Calculated properties

[r2SCAN+rVV10] Si₃₆N₂₂C₂₈H₅₄ model of a-SiCN:H at 39 at% H, reaction Si-CH3 + H2O → Si-OH + CH4 of one molecule with one Si-CH3 bond, product configuration for scission of one 1.87 Å bond selected as typical, originally with 2 N and 2 C on the attacked Si and 3 H and 1 Si on the outgoing C, whose other bonds lay at 110°, 111° and 113° to it (remark: the glass is a bond-switching model): distance of the molecule's oxygen atom from the attacked silicon atom = 1.66 Å